| Crystal | Space group | Theory | Remark | Result |
|---|---|---|---|---|
| CaPtAs2O8 | C2/m | PBEsol | without LO-TO splitting | highest-frequency Γ mode without LO–TO splitting 913 1/cm |
| MgTiZn6 | P4/mmm, no. 123 | MS-B86bl | - | atomic volume 15.2 A^3/atom |